Simulation summary

Ta$_2$NbBiO$_{10}$ (Pm)
functional: PBEsol
remark: doubtful
mean density of states in a window of roughly ±0.4 eV centred on E$_F$: 0.151 states/eV per atom